Computed values

## pair of neutral Kr and Ru atoms in vacuum, unrestricted formalism, lowest electronic state obtained
scalar-relativistic ωB97M-V results
remark: unlike r2SCAN's
number of excess majority-spin electrons at a distance of 0.3 Å: 2
number of excess majority-spin electrons at a distance of 0.4 Å: 0.00
number of excess majority-spin electrons at a distance of 2.4 Å: 2

## Ir_5 on one layer of hexagonal BN (h-BN), most favorable adsorption geometry found, cluster unreacted with the surface
rev-vdW-DF2 results
remark: the same calculation in r2SCAN+rVV10 missed its lab check
average adatom–adatom binding energy per atom of the cluster, isolated-adatom reference (positive = attractive): 3.26 eV
detachment energy of one atom to an isolated adatom: 3.75 eV
E_f/atom, referenced to the bulk metal: 3.44 eV
average binding energy per atom of the supported cluster, free-atom reference (positive = bound): 4.27 eV
dissociation energy into adsorbed 3-atom and 2-atom clusters: 4.55 eV

## N solute atom at the Σ9 (114) symmetric tilt grain boundary about the [1-10] axis in body-centred cubic Mo, one solute per 0.84 nm² of boundary area
RPBE results
remark: only its sign in r2SCAN was checked against measurements
change in Griffith work of interfacial separation per solute atom (Rice-Wang, negative if embrittling), solute kept at the site where cleavage finds it: -0.14 eV

## Ir_6 on α-cristobalite SiO2(101) with 4.9 Cl/nm², most favorable adsorption geometry found, cluster unreacted with the surface
rev-vdW-DF2 results
remark: the same calculation in r2SCAN+rVV10 missed its lab check; rests on an intact structure that is metastable against reacting with the surface
average adatom–adatom binding energy per atom of the cluster, isolated-adatom reference (positive = attractive): 2.70 eV
E_f/atom, referenced to the bulk metal: 3.25 eV
average binding energy per atom of the supported cluster, free-atom reference (positive = bound): 4.46 eV
dissociation energy into adsorbed 3-atom and 3-atom clusters: 5.58 eV

## isolated In atom on unsupported graphene with a divacancy whose rim has 4 C sites occupied by N, at the highest point of the minimum-energy path through the sheet
r2SCAN+rVV10 results
perpendicular distance from the mid-plane of the sheet: 0.00 Å
In Bader charge: 1.72 e
Hirshfeld magnetic moment of In: 0.00 μB
total magnetization: 0 μB
r_min(In–N): 2.02 Å
deformation energy of the sheet: 1.19 eV

## amorphous-phase InGaZnO4, O atom (neighbours Zn at 1.97 Å (which has 4 O), Zn at 2.04 Å (3 O), Zn at 2.07 Å (4 O), In at 2.13 Å (5 O); 2.78 Å from the defect) at an O vacancy (charge 0; the missing O was bonded to 1 Ga and 2 Zn; nearest metals Zn at 1.6 Å, Ga at 1.7 Å, Zn at 1.8 Å, Zn at 2.7 Å and Zn at 3.3 Å)
LAK with a full core hole on r2SCAN geometries results
remark: such values missed their lab check; a learned potential made the glass
O K-edge absorption onset shift relative to the same atom without the defect: 0.07 eV
shift in the center of gravity of the O K-edge absorption relative to the same atom without the defect: -0.06 eV

## gas-phase reaction Al(C2H5)3 → AlH(C2H5)2 + C2H4
transition-state theory on PBE0-D3(BJ) with Lindemann falloff results
remark: the same calculation in ωB97M-V missed its lab check on main-group rates; the saddle lies below the separated products
log10 k (s⁻¹) at 300 °C in 100 Pa N2: 1.6

## oxygen vacancy in amorphous In–Ga–Zn–O (In:Ga:Zn = 3:1:1), mean value for 3 oxygen sites, each 4-fold coordinated by indium
HSE06 results
remark: a learned potential made the glass; probably too shallow; leaves out levels buried in the valence band; some of its traps are shallow in r2SCAN, and may ionise in a larger cell
E_KS − E_CBM for the filled defect level, q = 0: -0.95 eV